Calculated properties

## HfWTi₂Si₄ [Pmm2, no. 25], pressure: 3 GPa
HSE results
DOS near EF (about ±0.2 eV): 0.350 states/eV per atom

## BaPdRhGe₂ [F222, no. 22]
LDA results
DOS near EF (about ±0.4 eV): 0.576 states/eV per atom